Relaxed structures from a DFT study of an In vacancy near the interface of Al2O3 on As-terminated In0.5Ga0.5As(001)

They can include metastable forms and reference structures, such as a clean host or a free molecule. Learned potentials proposed many of the starting structures, and made any amorphous part.

A periodic cell (Al58As56Ga24H4In23O81, charge +1), relaxed in r2SCAN:
246
Lattice="11.849 0 0 0 11.7451 0 -0.5169 -0.4714 31.2563" pbc="T T T"
As 0.948 0.692 0.226
As 7.919 2.061 0.262
As 4.076 4.703 0.251
As 8.089 7.739 0.264
As 10.629 4.836 0.442
H 5.175 5.734 0.463
As 0.636 6.506 0.544
As 3.441 9.317 0.647
As 9.601 9.657 0.708
In -0.012 2.725 1.517
In 5.76 8.708 1.585
Ga 2.649 11.429 1.631
Ga 8.509 -0.011 1.73
In 5.68 2.939 1.694
Ga 8.954 5.977 1.858
Ga 2.547 5.699 1.973
In 11.652 8.545 2.036
As 10.094 1.375 3.048
As 4.082 1.293 3.059
As 7.364 4.441 3.079
As 4.133 7.182 3.22
As 7.237 10.175 3.221
As 1.32 4.069 3.355
As 1.384 10.136 3.368
As 10.098 7.161 3.643
Ga 8.937 3.05 4.47
In 5.71 -0.024 4.67
Ga 2.804 2.723 4.696
In 5.675 5.677 4.678
Ga 2.692 8.534 4.736
Ga 8.655 8.765 4.749
In 11.552 11.659 4.672
In 11.092 4.947 4.824
As 7.47 1.507 5.998
As 1.197 6.911 6.001
As 7.223 7.265 6.136
As 4.076 10.177 6.114
As 4.145 4.184 6.172
As 10.044 10.178 6.196
As 1.363 1.322 6.263
Ga 8.737 0.016 7.518
As -0.091 2.943 7.485
Ga 2.706 5.712 7.507
In -0.125 8.607 7.496
In 5.803 2.764 7.581
In 5.678 8.784 7.655
Ga 2.788 11.567 7.695
Ga 8.375 6.135 7.923
As 10.263 1.479 8.933
As 1.403 4.16 9.037
As 4.097 7.156 9.011
As 7.394 10.26 9.04
As 4.208 1.304 9.088
As 7.336 4.294 9.086
As 10.098 7.301 9.127
As 1.413 10.068 9.071
In -0.121 -0.109 10.492
Ga 2.827 2.75 10.536
Ga 8.831 2.884 10.482
In 11.62 5.662 10.519
Ga 2.789 8.598 10.524
In 5.799 -0.131 10.608
In 5.678 5.771 10.573
Ga 8.699 8.8 10.58
As 7.444 1.436 11.948
As 1.418 1.373 11.993
As 4.134 4.236 12.035
As 1.38 7.137 11.954
As 7.313 7.261 11.976
As 4.201 10.045 11.959
As 10.115 10.24 12.012
As 10.1 4.229 12.072
Ga 2.829 -0.169 13.295
Ga 8.658 5.745 13.398
Ga 8.79 0.023 13.476
In 5.847 2.846 13.519
Ga 2.682 5.667 13.471
In -0.166 8.659 13.451
In -0.136 2.788 13.61
In 5.765 8.661 13.593
As 4.18 1.254 14.753
As 9.989 7.17 14.84
As 1.44 10.245 14.78
As 4.018 7.123 14.898
As 7.435 10.3 14.864
As 7.334 4.435 15.036
As 10.139 1.361 15.146
As 1.408 4.258 15.13
Ga 2.866 8.866 16.243
Ga 8.797 8.801 16.294
In 5.647 -0.186 16.364
Ga 2.82 2.527 16.389
Ga 8.711 2.955 16.477
In 11.533 5.801 16.468
In -0.071 -0.233 16.591
In 5.523 5.738 16.555
As 0.772 7.985 17.476
As 6.604 7.982 17.489
H 8.437 0.352 17.74
As 2.139 0.578 17.745
As 4.576 3.549 17.725
As 7.324 1.386 17.77
As 4.676 9.604 17.827
As 10.656 9.475 17.905
As 9.997 4.528 18.236
H 1.094 7.691 18.927
Al 3.022 3.962 19.425
O 9.626 -0.233 19.734
O 1.417 4.676 19.745
O 6.882 5.91 19.814
O 0.003 1.974 19.939
Al -0.154 3.761 19.859
Al 6.924 7.858 19.898
Al 1.58 1.066 20.044
Al 8.636 5.723 19.973
Al 7.462 1.761 20.209
O 6.949 9.634 20.172
O 4.543 0.349 20.318
O 8.78 7.498 20.394
Al 10.412 1.067 20.493
O 9.136 2.349 20.518
Al 8.352 10.679 20.506
O 2.763 2.485 20.56
O 3.828 5.17 20.553
O 6.077 2.794 20.72
Al 5.657 10.838 20.657
Al 4.482 1.954 20.789
Al 5.479 5.761 20.87
O 7.154 0.178 20.966
Al 2.138 5.848 21.037
O 5.459 7.531 21.075
O 1.147 -0.106 21.255
O 2.644 7.526 21.405
O 11.153 3.875 21.586
O 8.743 4.972 21.603
O 0.391 6.403 21.593
Al 9.855 8.252 21.659
O -0.296 8.907 21.834
O 9.137 9.879 21.875
Al 9.339 3.336 22.016
Al 4.151 8.327 22.013
O 4.755 10.042 22.03
O 10.507 0.762 22.275
O 6.237 5.142 22.401
Al 1.09 7.868 22.38
Al 0.665 10.42 22.354
O 4.383 2.671 22.508
Al 6.168 3.343 22.467
O 1.987 4.78 22.507
O 7.792 2.569 22.644
Al 0.181 5.007 22.628
Al 2.717 3.243 22.841
Al 7.922 5.91 22.925
O 9.295 7.169 22.989
O 1.947 9.414 23.023
Al 9.742 10.86 23.213
Al 11.411 1.858 23.348
O 1.244 2.431 23.341
Al 4.801 10.983 23.592
O 5.893 0.76 23.734
O 10.102 3.019 23.678
O 4.11 7.723 23.718
O 11.42 10.742 23.807
O 8.483 0.033 24.014
Al 7.479 1.487 24.01
O 3.541 0.519 24.135
O 1.238 7.316 24.083
O 7.095 7.079 24.221
O 6.106 3.161 24.315
O -0.399 5.181 24.322
O 8.306 4.863 24.394
O 6.147 10.029 24.387
Al 4.643 1.94 24.452
O 9.071 9.447 24.529
Al 8.818 7.724 24.625
Al 2.588 8.579 24.561
O 3.228 3.308 24.654
Al 5.402 7.191 24.787
Al 9.957 4.31 24.91
O 3.776 9.969 24.856
O -0.057 1.398 25.031
Al 7.734 10.457 24.975
Al 6.679 4.623 25.126
Al 1.504 2.376 25.249
O 5.122 5.488 25.282
Al 0.816 6.109 25.317
Al -0.139 -0.299 25.4
Al 3.023 -0.304 25.683
O 7.897 1.663 25.81
Al 3.612 4.625 25.839
O 2.466 5.891 25.948
O 1.354 10.732 25.932
O 9.573 6.963 25.963
Al 5.334 9.848 26.002
O 2.456 1.291 26.304
O 4.944 1.96 26.274
O 0.963 3.663 26.277
O 5.335 8.089 26.325
O 2.242 8.432 26.322
O 10.308 0.016 26.489
O 9.854 3.457 26.454
Al 9.535 1.658 26.595
O 7.129 10.25 26.611
Al 6.559 2.315 26.78
O 6.808 4.081 26.774
O 0.299 6.709 26.908
O 4.42 11.101 26.892
Al 10.587 7.536 27.257
O 11.146 9.236 27.277
Al 1.139 9.545 27.343
O 3.52 3.851 27.473
Al 2.141 6.977 27.481
Al 3.501 2.031 27.552
Al 1.086 3.64 28.01
Al 10.628 10.81 28.002
Al 5.205 7.605 28.056
Al 9.683 3.695 28.304
O 3.828 6.514 28.258
Al 7.701 10.003 28.277
O 9.376 1.916 28.369
O 6.899 2.016 28.449
Al 6.743 4.828 28.374
O 6.585 6.566 28.439
O 8.412 8.446 28.389
O 0.473 11.12 28.373
O 1.855 2.121 28.641
O 11.338 4.083 28.72
O 1.669 5.276 28.732
O 1.774 8.436 28.666
Al 4.756 11.204 28.657
O 8.456 4.895 28.779
O 10.342 6.736 28.848
O 4.707 9.142 28.802
O 9.059 11.097 28.752
O 4.453 1.325 28.912
Al 3.601 4.883 29.001
O 6.553 11.161 29.024
Al 8.437 6.838 29.103
Al 8.003 0.792 29.217
O 2.984 11.022 29.199
O 5.411 4.088 29.259
Al 1.563 0.44 29.352
Al -0.099 5.71 29.388
Al 3.06 9.259 29.593
Al 5.664 2.34 29.717
H 9.611 9.356 30.562

A periodic cell (Al58As56Ga24H4In23O81, net moment 1 μB), relaxed in r2SCAN:
246
Lattice="11.849 0 0 0 11.7451 0 -0.5169 -0.4714 31.2563" pbc="T T T"
As 0.901 0.748 0.227
As 4.109 4.714 0.226
As 7.916 2.078 0.257
As 8.091 7.725 0.282
As 10.604 4.829 0.424
H 5.215 5.739 0.427
As 0.628 6.501 0.533
As 3.426 9.357 0.655
As 9.574 9.686 0.679
In 11.777 2.762 1.581
In 5.751 8.706 1.571
Ga 2.612 11.481 1.623
In 5.683 2.941 1.733
Ga 8.488 0.003 1.758
Ga 2.585 5.709 1.93
Ga 8.957 5.92 1.898
In 11.655 8.603 1.957
As 4.027 1.33 3.066
As 10.053 1.389 3.118
As 7.326 4.426 3.199
As 4.144 7.186 3.213
As 7.208 10.173 3.217
As 1.385 4.105 3.336
As 1.362 10.17 3.343
As 10.099 7.239 3.568
Ga 8.651 2.801 4.597
In 5.6 11.67 4.634
In 11.565 -0.067 4.718
Ga 2.772 8.653 4.697
Ga 2.772 2.734 4.792
In 5.585 5.695 4.8
Ga 8.597 8.738 4.768
In 11.723 5.631 4.85
As 7.243 1.385 6.085
As 10.004 4.187 6.247
As 1.426 7.221 6.207
As 7.242 7.218 6.174
As 4.08 10.183 6.16
As 9.983 10.2 6.169
As 1.276 1.392 6.293
As 3.972 4.259 6.334
Ga 8.629 -0.064 7.547
In 5.724 2.853 7.649
Ga 8.665 5.804 7.638
In 5.692 8.728 7.643
In 11.594 8.688 7.587
Ga 2.671 11.586 7.646
As 11.528 3.015 7.823
Ga 2.484 5.717 7.894
As 10.057 1.41 8.971
As 4.161 1.281 9.081
As 7.338 4.303 9.103
As 10.14 7.13 9.104
As 4.113 7.201 9.073
As 1.4 10.078 9.107
As 7.383 10.168 9.069
In 0.256 5.385 9.871
In -0.174 -0.1 10.456
Ga 8.785 2.891 10.535
In 5.721 5.776 10.537
Ga 8.758 8.671 10.537
In 5.813 -0.159 10.606
Ga 2.78 8.585 10.592
Ga 3.074 2.521 10.841
As 10.296 4.329 11.825
As 1.318 7.01 11.839
As 1.355 1.345 12.035
As 7.426 1.416 11.986
As 7.346 7.223 11.988
As 4.205 10.051 11.984
As 10.114 10.19 11.984
As 4.184 4.273 12.082
Ga 2.824 -0.199 13.326
Ga 8.785 5.693 13.285
In -0.155 8.577 13.368
Ga 8.795 -0.023 13.456
Ga 2.632 5.681 13.453
In 5.87 2.824 13.57
In -0.209 2.869 13.556
In 5.784 8.633 13.579
As 4.164 1.247 14.772
As 10.005 7.138 14.819
As 1.429 10.174 14.759
As 4.024 7.097 14.884
As 7.442 10.274 14.864
As 7.408 4.439 14.996
As 10.152 1.348 15.107
As 1.396 4.24 15.125
Ga 2.875 8.832 16.239
Ga 8.81 8.77 16.272
In 5.65 -0.209 16.353
Ga 2.8 2.52 16.393
Ga 8.721 2.926 16.445
In 5.555 5.712 16.519
In 11.539 5.789 16.46
In -0.068 11.489 16.552
As 0.775 7.97 17.483
As 6.61 7.963 17.482
H 8.439 0.335 17.73
As 2.129 0.564 17.746
As 4.574 3.531 17.725
As 7.33 1.372 17.754
As 4.683 9.584 17.828
As 10.657 9.46 17.89
As 9.997 4.522 18.232
H 1.092 7.684 18.938
Al 3.021 3.966 19.417
O 9.625 -0.235 19.733
O 1.417 4.678 19.741
O 6.886 5.906 19.815
O 0.003 1.975 19.943
Al -0.157 3.763 19.851
Al 6.927 7.854 19.888
Al 1.577 1.062 20.044
Al 8.642 5.719 19.966
Al 7.466 1.756 20.186
O 6.95 9.629 20.169
O 4.538 0.355 20.31
O 8.782 7.496 20.391
Al 10.411 1.066 20.49
O 9.135 2.346 20.516
O 3.829 5.174 20.548
Al 8.349 10.678 20.501
O 2.757 2.494 20.581
Al 5.65 10.835 20.635
O 6.092 2.797 20.707
Al 4.491 1.966 20.763
Al 5.481 5.76 20.864
O 7.148 0.177 20.951
Al 2.138 5.852 21.03
O 5.462 7.529 21.073
O 1.147 -0.104 21.261
O 2.644 7.53 21.403
O 11.153 3.876 21.582
O 8.746 4.972 21.6
O 0.392 6.406 21.589
Al 9.853 8.254 21.653
O -0.298 8.908 21.834
O 9.135 9.88 21.872
Al 9.339 3.336 22.011
Al 4.154 8.328 22.007
O 4.753 10.045 22.019
O 10.507 0.758 22.272
O 6.24 5.142 22.396
Al 1.09 7.869 22.378
Al 0.66 10.421 22.357
O 4.397 2.671 22.492
Al 6.174 3.341 22.457
O 1.99 4.781 22.497
O 7.796 2.57 22.645
Al 0.185 5.007 22.621
Al 2.718 3.232 22.793
Al 7.924 5.911 22.918
O 9.293 7.174 22.984
O 1.942 9.415 23.025
Al 9.739 10.862 23.212
Al 11.415 1.858 23.337
O 1.245 2.435 23.32
Al 4.8 10.987 23.583
O 5.894 0.761 23.736
O 10.105 3.017 23.672
O 4.111 7.729 23.714
O 11.416 10.742 23.81
O 8.48 0.036 24.011
Al 7.477 1.492 24.011
O 3.539 0.524 24.124
O 1.241 7.312 24.079
O 7.094 7.08 24.217
O 6.108 3.164 24.307
O -0.402 5.183 24.312
Al 4.641 1.947 24.442
O 8.31 4.866 24.386
O 6.143 10.027 24.379
O 9.064 9.451 24.525
O 3.228 3.312 24.63
Al 8.814 7.729 24.619
Al 2.587 8.58 24.559
Al 5.401 7.196 24.785
Al 9.959 4.308 24.902
O 3.773 9.976 24.851
O -0.041 1.403 25.017
Al 7.727 10.461 24.97
Al 6.681 4.627 25.115
Al 1.514 2.39 25.227
O 5.122 5.491 25.272
Al 0.82 6.1 25.312
Al -0.136 -0.288 25.398
Al 3.022 -0.294 25.676
O 7.895 1.669 25.809
Al 3.611 4.626 25.823
O 2.475 5.902 25.938
O 1.355 10.742 25.933
O 9.569 6.974 25.959
Al 5.327 9.856 25.998
O 2.458 1.305 26.29
O 4.942 1.971 26.265
O 0.969 3.683 26.254
O 5.333 8.097 26.321
O 2.239 8.44 26.319
O 9.857 3.462 26.449
O 10.312 0.033 26.484
Al 9.528 1.667 26.6
O 7.12 10.26 26.605
Al 6.556 2.324 26.779
O 6.813 4.089 26.762
O 0.299 6.714 26.895
O 4.414 11.111 26.888
Al 10.59 7.543 27.247
O 11.144 9.246 27.269
Al 1.139 9.554 27.342
Al 3.497 2.039 27.546
O 3.513 3.859 27.46
Al 2.142 6.982 27.477
Al 1.093 3.659 27.992
Al 10.624 10.819 27.998
Al 5.203 7.618 28.056
O 3.831 6.523 28.249
Al 9.687 3.707 28.306
Al 7.691 10.017 28.274
O 9.377 1.93 28.37
O 6.898 2.02 28.443
Al 6.749 4.842 28.36
O 6.584 6.578 28.433
O 8.399 8.46 28.392
O 0.467 11.128 28.375
O 1.849 2.133 28.625
O 11.344 4.1 28.703
O 1.672 5.296 28.711
O 1.771 8.444 28.661
O 9.051 11.113 28.735
Al 4.746 11.215 28.657
O 8.46 4.911 28.765
O 10.343 6.752 28.84
O 4.695 9.154 28.796
O 4.451 1.337 28.906
Al 3.612 4.892 28.991
O 6.542 11.169 29.023
Al 8.436 6.854 29.111
Al 8.002 0.807 29.225
O 5.418 4.095 29.233
O 2.971 11.038 29.198
Al 1.546 0.46 29.359
Al -0.095 5.726 29.381
Al 3.049 9.273 29.6
Al 5.664 2.35 29.719
H 9.514 9.408 30.514

A periodic cell (Al58As56Ga24H4In23O81, charge -3), relaxed in r2SCAN:
246
Lattice="11.849 0 0 0 11.7451 0 -0.5169 -0.4714 31.2563" pbc="T T T"
As 0.925 0.748 0.233
As 7.943 2.093 0.245
As 4.109 4.67 0.193
As 8.124 7.761 0.261
As 10.648 4.818 0.406
H 5.223 5.685 0.396
As 0.663 6.505 0.551
As 3.455 9.34 0.634
As 9.623 9.706 0.681
In 11.79 2.749 1.637
In 5.765 8.716 1.619
Ga 2.626 11.443 1.641
Ga 8.562 0.022 1.818
In 5.713 2.9 1.751
Ga 8.991 5.931 1.866
Ga 2.605 5.668 1.951
In 11.667 8.591 2.013
As 4.082 1.268 3.035
As 7.378 4.42 3.118
As 10.09 1.4 3.194
As 4.165 7.164 3.206
As 7.268 10.168 3.228
As 1.416 4.085 3.363
As 1.377 10.154 3.372
As 10.122 7.205 3.582
Ga 8.725 2.919 4.68
In 5.707 5.702 4.732
Ga 2.779 8.612 4.721
In 5.657 11.653 4.683
In 11.679 -0.014 4.834
Ga 2.792 2.616 4.777
Ga 8.671 8.743 4.81
In 11.638 5.496 4.938
As 7.334 1.353 6.093
As 4.145 4.188 6.175
As 1.432 7.13 6.191
As 7.282 7.225 6.18
As 4.113 10.133 6.16
As 10.046 10.205 6.224
As 1.306 1.513 6.372
As 10.11 3.993 6.405
Ga 8.71 5.673 7.528
Ga 2.705 -0.107 7.561
In 11.66 8.646 7.627
Ga 8.758 0.002 7.688
In 5.758 2.761 7.65
Ga 2.702 5.594 7.69
In 5.711 8.694 7.666
As 10.263 1.586 8.826
As 1.214 3.998 8.839
As 4.131 1.288 9.104
As 7.329 4.282 9.102
As 4.098 7.154 9.061
As 10.038 7.157 9.079
As 1.399 10.145 9.099
As 7.357 10.187 9.078
In 11.567 -0.027 10.402
Ga 8.793 2.742 10.407
Ga 2.698 2.855 10.422
In -0.149 5.582 10.403
In 5.687 5.719 10.549
Ga 2.743 8.613 10.518
Ga 8.706 8.69 10.523
In 5.756 -0.139 10.58
As 1.378 1.365 11.941
As 7.385 1.407 11.986
As 4.092 4.226 12.03
As 10.072 4.201 11.998
As 1.337 7.124 11.961
As 7.3 7.214 11.989
As 4.165 10.046 11.983
As 10.098 10.185 11.988
Ga 2.767 -0.151 13.269
Ga 8.759 -0.037 13.426
Ga 2.666 5.666 13.45
Ga 8.67 5.695 13.352
In -0.19 8.649 13.437
In -0.167 2.784 13.529
In 5.784 2.833 13.493
In 5.742 8.628 13.56
As 4.131 1.246 14.775
As 9.966 7.139 14.843
As 1.425 10.23 14.806
As 3.998 7.106 14.939
As 7.418 10.258 14.868
As 7.313 4.409 15.028
As 10.135 1.331 15.111
As 1.381 4.226 15.129
In 5.627 -0.219 16.326
Ga 8.791 8.774 16.29
Ga 2.843 8.851 16.276
Ga 2.772 2.509 16.4
Ga 8.693 2.907 16.404
In 11.52 5.779 16.444
In -0.098 -0.244 16.585
In 5.533 5.71 16.556
As 0.74 7.966 17.508
As 6.581 7.975 17.516
H 8.418 0.321 17.729
As 7.316 1.363 17.742
As 2.099 0.585 17.801
As 4.546 3.498 17.788
As 10.633 9.458 17.925
As 4.678 9.616 17.883
As 9.973 4.533 18.25
H 1.052 7.653 18.961
Al 2.985 3.986 19.434
O 9.604 -0.215 19.759
O 1.39 4.701 19.759
O 6.88 5.913 19.839
Al -0.19 3.787 19.859
Al 6.916 7.862 19.901
O -0.014 1.998 19.981
Al 8.639 5.727 19.974
Al 1.56 1.088 20.085
Al 7.467 1.764 20.155
O 6.941 9.631 20.201
O 4.505 0.403 20.331
O 8.768 7.505 20.412
Al 10.397 1.081 20.509
O 9.125 2.357 20.538
Al 8.323 10.694 20.517
O 3.81 5.197 20.559
Al 5.602 10.845 20.575
Al 4.504 2.035 20.705
O 2.719 2.542 20.681
O 6.127 2.832 20.703
O 7.112 0.193 20.926
Al 5.471 5.769 20.877
Al 2.121 5.876 21.039
O 5.45 7.535 21.09
O 1.126 -0.078 21.3
O 2.628 7.555 21.405
O 11.138 3.897 21.598
O 8.738 4.985 21.616
O 0.379 6.424 21.605
Al 9.839 8.275 21.66
O -0.311 8.928 21.847
O 9.123 9.902 21.887
Al 9.331 3.35 22.029
Al 4.143 8.348 22.003
O 4.729 10.066 22
O 10.493 0.768 22.292
O 6.235 5.156 22.41
Al 1.078 7.89 22.385
Al 0.643 10.437 22.381
O 4.422 2.699 22.475
Al 6.183 3.351 22.458
O 1.985 4.797 22.499
Al 0.184 5.017 22.632
O 7.801 2.583 22.672
Al 2.709 3.217 22.696
Al 7.92 5.927 22.925
O 9.287 7.193 22.993
O 1.93 9.434 23.033
Al 9.73 10.885 23.224
Al 11.414 1.876 23.342
O 1.237 2.46 23.296
Al 4.794 11.009 23.565
O 5.887 0.775 23.75
O 10.106 3.031 23.69
O 4.101 7.745 23.71
O 11.401 10.749 23.831
O 8.465 0.052 24.021
Al 7.464 1.512 24.034
O 3.53 0.544 24.106
O 1.235 7.332 24.079
O 7.087 7.095 24.221
O 6.109 3.175 24.311
O 11.439 5.204 24.316
Al 4.629 1.973 24.433
O 8.308 4.884 24.394
O 6.133 10.037 24.363
O 9.054 9.464 24.531
O 3.223 3.32 24.603
Al 8.809 7.742 24.629
Al 2.582 8.598 24.564
Al 5.39 7.203 24.779
O 3.769 9.996 24.839
Al 9.957 4.324 24.92
O -0.011 1.413 25.005
Al 7.712 10.471 24.964
Al 6.675 4.639 25.117
Al 1.536 2.415 25.201
O 5.113 5.499 25.263
Al 0.816 6.12 25.312
Al -0.131 -0.266 25.412
Al 3.024 -0.271 25.668
O 7.883 1.684 25.826
Al 3.594 4.632 25.808
O 2.471 5.92 25.926
O 1.362 10.755 25.925
O 9.573 6.984 25.957
Al 5.319 9.868 25.988
O 0.977 3.703 26.229
O 2.463 1.325 26.277
O 4.934 2 26.26
O 5.321 8.109 26.305
O 2.246 8.455 26.32
O 10.316 0.068 26.488
O 9.852 3.475 26.463
Al 9.51 1.69 26.628
O 7.11 10.258 26.595
Al 6.542 2.345 26.796
O 6.815 4.108 26.761
O 0.292 6.752 26.874
O 4.42 11.136 26.869
Al 10.579 7.566 27.259
O 11.145 9.271 27.261
Al 1.144 9.573 27.344
O 3.494 3.877 27.45
Al 2.127 6.988 27.488
Al 3.49 2.055 27.551
Al 1.106 3.687 27.972
Al 5.194 7.633 28.046
Al 10.627 10.842 28.003
O 3.829 6.536 28.237
Al 9.691 3.72 28.349
O 8.444 8.468 28.342
Al 7.7 10.018 28.264
O 9.375 1.947 28.39
O 6.89 2.026 28.45
Al 6.757 4.878 28.354
O 6.587 6.612 28.413
O 0.472 11.153 28.357
O 1.848 2.151 28.608
Al 4.747 11.232 28.646
O 11.359 4.111 28.685
O 1.665 5.333 28.686
O 1.769 8.464 28.657
O 9.044 11.128 28.717
O 8.464 4.939 28.759
O 10.36 6.762 28.846
O 4.69 9.175 28.763
O 4.457 1.354 28.899
Al 3.618 4.906 28.995
O 6.541 11.163 29.006
Al 8.458 6.884 29.133
Al 7.986 0.81 29.248
O 5.423 4.12 29.201
O 2.97 11.052 29.168
Al 1.546 0.477 29.371
Al -0.102 5.719 29.429
Al 3.052 9.291 29.599
Al 5.66 2.38 29.746
H 9.606 9.419 30.525

A periodic cell (Al58As56Ga24H4In23O81, charge -2, net moment 1 μB), relaxed in r2SCAN:
246
Lattice="11.849 0 0 0 11.7451 0 -0.5169 -0.4714 31.2563" pbc="T T T"
As 0.929 0.717 0.228
As 7.958 2.06 0.248
As 4.127 4.659 0.2
As 8.141 7.712 0.281
As 10.653 4.786 0.411
H 5.237 5.679 0.406
As 0.666 6.47 0.544
As 3.466 9.308 0.631
As 9.638 9.66 0.696
In 11.796 2.718 1.622
In 5.784 8.687 1.599
Ga 2.633 11.413 1.625
In 5.728 2.878 1.729
Ga 8.566 -0.021 1.803
Ga 2.617 5.653 1.942
Ga 9.011 5.887 1.885
In 11.679 8.539 2.023
As 4.094 1.245 3.012
As 7.386 4.386 3.141
As 10.1 1.355 3.179
As 4.181 7.145 3.201
As 7.279 10.127 3.229
As 1.436 4.05 3.346
As 1.388 10.122 3.363
As 10.139 7.147 3.617
In 5.65 11.617 4.648
Ga 8.692 2.813 4.653
In 5.709 5.681 4.737
Ga 2.794 8.592 4.711
In 11.691 -0.048 4.817
Ga 2.819 2.597 4.755
Ga 8.682 8.712 4.818
In 11.722 5.463 4.948
As 7.292 1.325 6.085
As 4.137 4.183 6.171
As 1.45 7.131 6.208
As 7.29 7.194 6.191
As 4.115 10.123 6.15
As 10.043 10.199 6.215
As 1.318 1.498 6.332
As 10.028 4.03 6.365
Ga 2.715 -0.101 7.561
In 5.743 2.763 7.645
Ga 8.672 5.695 7.64
In 11.654 8.647 7.618
Ga 8.728 -0.007 7.652
Ga 2.715 5.596 7.702
In 5.717 8.696 7.666
As 10.195 1.641 8.766
As 1.219 4.008 8.833
As 4.128 1.296 9.103
As 7.281 4.287 9.127
As 4.094 7.176 9.059
As 10.054 7.172 9.1
As 1.395 10.159 9.073
As 7.356 10.197 9.072
In 11.608 0.042 10.355
Ga 8.769 2.777 10.42
Ga 2.708 2.881 10.423
In -0.13 5.588 10.416
Ga 2.739 8.635 10.52
Ga 8.71 8.719 10.53
In 5.756 -0.128 10.58
In 5.669 5.762 10.577
As 1.383 1.402 11.935
As 10.111 10.248 11.941
As 7.383 1.42 11.98
As 4.091 4.246 12.033
As 10.073 4.218 11.991
As 1.339 7.147 11.956
As 7.309 7.242 11.989
As 4.166 10.061 11.975
Ga 2.768 -0.135 13.26
Ga 8.767 -0.012 13.423
Ga 8.675 5.715 13.353
In -0.191 8.691 13.413
In -0.172 2.804 13.534
In 5.791 2.856 13.495
Ga 2.664 5.688 13.452
In 5.745 8.651 13.564
As 4.133 1.263 14.759
As 9.975 7.171 14.823
As 1.427 10.253 14.792
As 4.002 7.125 14.927
As 7.425 10.281 14.857
As 7.322 4.429 15.023
As 10.135 1.349 15.109
As 1.38 4.249 15.118
In 5.629 -0.197 16.32
Ga 8.792 8.792 16.282
Ga 2.849 8.87 16.262
Ga 2.78 2.533 16.387
Ga 8.7 2.928 16.412
In 11.522 5.804 16.436
In 5.532 5.729 16.548
In -0.091 -0.225 16.58
As 0.749 7.986 17.492
As 6.59 7.986 17.504
H 8.422 0.334 17.717
As 7.319 1.377 17.737
As 2.111 0.601 17.781
As 4.556 3.52 17.76
As 10.639 9.476 17.912
As 4.684 9.627 17.863
As 9.987 4.537 18.235
H 1.065 7.677 18.944
Al 3.002 3.976 19.429
O 9.607 -0.218 19.746
O 1.404 4.691 19.752
O 6.887 5.909 19.825
Al -0.176 3.78 19.851
Al 6.924 7.857 19.894
O -0.006 1.99 19.969
Al 8.645 5.723 19.967
Al 1.571 1.082 20.073
Al 7.47 1.761 20.155
O 6.947 9.626 20.192
O 4.509 0.385 20.327
O 8.778 7.5 20.403
Al 10.403 1.076 20.498
O 9.131 2.354 20.525
Al 8.331 10.688 20.51
O 3.822 5.184 20.558
Al 5.614 10.837 20.583
Al 4.505 2.009 20.732
O 2.736 2.53 20.665
O 6.118 2.819 20.703
O 7.12 0.188 20.923
Al 5.481 5.761 20.869
Al 2.132 5.864 21.036
O 5.459 7.528 21.081
O 1.139 -0.089 21.285
O 2.639 7.543 21.402
O 11.146 3.891 21.587
O 8.745 4.978 21.607
O 0.389 6.415 21.598
Al 9.849 8.266 21.654
O -0.301 8.919 21.84
O 9.133 9.894 21.878
Al 9.34 3.343 22.018
Al 4.153 8.336 22.002
O 4.741 10.054 22.002
O 10.501 0.762 22.281
O 6.244 5.147 22.404
Al 1.087 7.88 22.381
Al 0.657 10.428 22.369
O 4.424 2.684 22.485
Al 6.189 3.345 22.457
O 1.99 4.786 22.498
Al 0.188 5.011 22.625
O 7.807 2.575 22.661
Al 2.716 3.213 22.716
Al 7.928 5.919 22.92
O 9.297 7.183 22.987
O 1.94 9.423 23.029
Al 9.741 10.875 23.215
Al 11.42 1.863 23.338
O 1.247 2.441 23.3
Al 4.806 10.995 23.566
O 5.898 0.765 23.742
O 10.113 3.022 23.68
O 4.112 7.733 23.708
O 11.414 10.746 23.819
O 8.478 0.042 24.015
Al 7.476 1.5 24.024
O 3.542 0.529 24.109
O 1.245 7.32 24.077
O 7.098 7.085 24.217
O 6.119 3.165 24.309
O -0.4 5.192 24.313
Al 4.641 1.959 24.431
O 8.317 4.874 24.39
O 6.146 10.029 24.366
O 9.068 9.455 24.524
O 3.23 3.309 24.607
Al 8.82 7.733 24.623
Al 2.592 8.585 24.558
Al 5.401 7.192 24.777
O 3.78 9.982 24.839
Al 9.966 4.312 24.911
O -0.017 1.406 25.009
Al 7.727 10.462 24.963
Al 6.687 4.628 25.115
Al 1.539 2.4 25.205
O 5.125 5.488 25.264
Al 0.828 6.106 25.308
Al -0.124 -0.279 25.404
Al 3.032 -0.287 25.666
O 7.896 1.672 25.818
Al 3.608 4.62 25.808
O 2.483 5.905 25.927
O 1.368 10.742 25.922
O 9.579 6.977 25.958
Al 5.331 9.855 25.988
O 0.985 3.688 26.235
O 2.469 1.31 26.278
O 4.946 1.983 26.259
O 5.336 8.096 26.307
O 2.254 8.441 26.316
O 10.324 0.045 26.485
O 9.863 3.463 26.455
Al 9.527 1.673 26.613
O 7.125 10.247 26.596
Al 6.556 2.329 26.788
O 6.826 4.093 26.76
O 0.305 6.729 26.878
O 4.428 11.119 26.872
Al 10.596 7.547 27.253
O 11.155 9.252 27.264
Al 1.152 9.558 27.339
Al 3.502 2.039 27.546
O 3.509 3.861 27.451
Al 2.143 6.976 27.481
Al 1.114 3.667 27.976
Al 5.21 7.618 28.045
Al 10.637 10.824 28
O 3.842 6.521 28.239
Al 9.702 3.704 28.329
Al 7.707 10.008 28.267
O 9.387 1.93 28.378
O 6.904 2.015 28.446
Al 6.767 4.856 28.355
O 6.598 6.59 28.422
O 8.434 8.456 28.371
O 0.482 11.136 28.358
O 1.859 2.133 28.613
Al 4.757 11.217 28.646
O 11.366 4.097 28.688
O 1.679 5.312 28.692
O 1.78 8.447 28.654
O 9.058 11.111 28.723
O 8.475 4.917 28.761
O 10.367 6.748 28.843
O 4.705 9.158 28.769
O 4.466 1.338 28.898
Al 3.629 4.891 28.991
O 6.552 11.157 29.008
Al 8.463 6.861 29.13
Al 8.004 0.798 29.235
O 5.433 4.101 29.209
O 2.983 11.036 29.178
Al 1.557 0.459 29.366
Al -0.086 5.711 29.41
Al 3.065 9.271 29.594
Al 5.673 2.359 29.734
H 9.622 9.368 30.54
